DFT results

the reaction CH3C(O)2CHC(CH3)O* → CH3C(CH)O* + CH3C(O)O* on Ru(0001) by r2SCAN+rVV10//rev-vdW-DF2 (remark: not checked against measurements) → ΔE_rxn (species adsorbed separately) -1.09 eV
gaseous RuOBr2⁺, cation of: dibromooxoruthenium by ωB97M-V//ωB97X-D3(BJ) → lowest-energy spin multiplicity 2
first intermediate in the aqueous cleavage of the Si-N bond of SiH2(NH2)-NHSiH3 (a cluster model of hydrogen-rich nitride or polysilazane) by HF with H3O⁺, 3 further explicit waters, etchant at 1 mol/L, its parts already together, associative path; at this point: adduct by B3LYP-D4/C-PCM → Si(central)–N(leaving) bond length 1.743 Å, length of the new Si-O bond 1.985 Å, angle between the newly bound group and the leaving group at the reaction center 87 degrees
reaction between adsorbed Al(CH3CH(CH2)CH3)3 and adsorbed TiI4 yielding Al(CH3CH(CH2)CH3)3I and TiI3 adsorbates on aluminum-terminated Al3Ti(110) by harmonic transition-state theory on optB88-vdW//rev-vdW-DF2 (remark: the same calculation in rev-vdW-DF2 missed its lab check on barriers) → log10 of the forward rate constant in s⁻¹ at 200 °C, per site at unit coverages 12.1, log10 of the forward rate constant in s⁻¹ at 300 °C, per site at unit coverages 12.3, log10 of the forward rate constant in s⁻¹ at 400 °C, per site at unit coverages 12.4, log10 of the backward rate constant in site⁻¹ s⁻¹ at 300 °C and unit coverages 10.3
a 2-atom Ag cluster on hydroxylated α-Al2O3(0001), with 15.3 bridging OH per nm², lowest form found, unreacted with the surface by HSE06+D3(BJ)//r2SCAN+rVV10 (remark: the same calculation in r2SCAN+rVV10 missed its lab check) → energy per atom to break the cluster up completely into isolated adatoms on the surface 0.78 eV, detachment energy of one atom to an isolated adatom 1.56 eV, binding energy per atom relative to free atoms (positive = bound) 1.31 eV
the Si adatom on Hf/Si-terminated C49 HfSi2(001), ideal cut by DFT (PBEsol) (remark: the same calculation in r2SCAN missed its lab check on pure metals' adatoms; this ideal face wouldn't be stable in equilibrium) → hopping barrier along [100] 0.42 eV, diffusion barrier along [100] measured from the lowest-energy metastable state on the pathway 0.06 eV
the gas-phase dissociative electron attachment e⁻ + SiMe3Cl → SiMe3 + Cl⁻ by ωB97M-V//ωB97X-D3(BJ) (remark: not checked against measurements) → thermochemical threshold at 0 K 1.57 eV
nickel disilicide in #225, free-standing wire, 1.02 nm across and running along [110],, wire stoichiometry Ni8Si16, 24 atoms in the 1D unit cell, temperature 300 K, axial current flow by DFT (r2SCAN) (remark: not checked against measurements) → conductance in the ballistic limit 5.83 G₀, Sharvin conductance per unit cross section GSh/A 0.551 ×10¹⁵ S/m², (G_bal/A)/(G_bal/A)_bulk 0.999, CRTA conductivity divided by the bulk value at identical τ 1.00
hydroxylated MgO(111) with 13.1 μ-OH per nm², reaction O-H* + O-Mg(C5H5)* → (O)2Mg* + CpH (later ligand exchange; following O-H* + MgCp2 → O-Mg(C5H5)* + CpH; the grafted Mg is bonded to one O and two OH of the surface), surface cell area 0.91 nm² by ωB97M-V//r2SCAN+rVV10 (remark: r2SCAN+rVV10 missed its lab check on barriers; no saddle was found) → activation barrier 2.68 eV
PF3(ads) on CoSi2(110), mixed Co–Si termination, 1.21 nm² surface supercell by optB88-vdW//rev-vdW-DF2 (remark: not checked against measurements; at best metastable in rev-vdW-DF2; a forced packing, past saturation) → average adsorption energy per adsorbate at a coverage of 6.6 nm⁻² (negative if bound) -0.69 eV
WSi2 in I4/mmm, (112) surface, outer planes as cut: W/Si/Si/W at depths of 0.0/0.7/1.3/2.0 Å, axes: 3.2 × 3.2 × 7.9 Å by RPBE//rev-vdW-DF2 (remark: not checked against measurements) → E_surf (at mid-range chemical potentials) 3.08 J m-2
isolated neutral S–Ga diatomic system, lowest-energy electronic solution found, head-on encounter, energy as ECM by scalar-relativistic r2SCAN (remark: not checked against measurements) → minimum internuclear distance at a collision energy of 1000 eV 0.495 Å, minimum internuclear distance at a collision energy of 3000 eV 0.3283 Å
amorphous InGaZnO4 (cooled at 270 K/ps), O atom (bonded to 1 In, 1 Ga and 2 Zn; 2.82 Å from the defect) at an O vacancy (charge 0; the missing O was bonded to 2 In and 2 Zn; nearest metals Zn at 1.5 Å, Zn at 1.9 Å, In at 1.9 Å, In at 2.4 Å and Ga at 3.5 Å) by HSE06 on r2SCAN geometries (remark: such values missed their lab check; a learned potential made the glass) → ¹⁷O quadrupole coupling C_Q (eQV_zz/h) 3.49 MHz
two H at a single O vacancy site in amorphous In Ga Zn oxide with In, Ga and Zn in the atomic ratio 3:2:1 by HISS (remark: a learned potential made the glass; not checked against measurements; in r2SCAN it would probably ionise first at some sites; a larger cell would probably lower r2SCAN's barrier at some sites) → standard deviation σ over sites of the smallest single-jump barrier from two H on metal atoms to molecular H2 in the 0 charge state 0.30 eV
gas-phase reaction Si(nPr)Cl3 → SiHCl3 + propene by PBE0-D3(BJ) (remark: not checked against measurements) → heat of reaction at 298 K (ΔH, negative if exothermic) 149.4 kJ/mol, entropy of reaction, ΔS_rxn (T = 298 K, P = 1 bar) 167 J/(mol K)
methylated amorphous SiO2 with 2.8 Si-CH3/nm² and 1.4 OH/nm² (model of SiOCH), reaction O-H* + Ru(EtCp)2 → O-Ru(EtCp)* + EtCpH (Ru(EtCp)2 = bis(ethylcyclopentadienyl)ruthenium) at a full inhibitor layer of butyl(dimethylamino)dimethylsilane (bound by SiMe2(nBu)(NMe2) + H* → SiC6H15* + C2H7N; 0.7 per nm²), A = 1.45 nm², P = 10 Pa by transition-state theory on r2SCAN+rVV10 (remark: not checked against measurements; one patch of a glass that a learned potential made; the slab may have a lower form; with estimated vibrations) → log10 of the net rate per site in s⁻¹ at 150 °C, ignoring competing reactions -28.5, log10 of the net rate per site in s⁻¹ at 250 °C, ignoring competing reactions -22.3, log10 of the net rate per site in s⁻¹ at 350 °C, ignoring competing reactions -18.1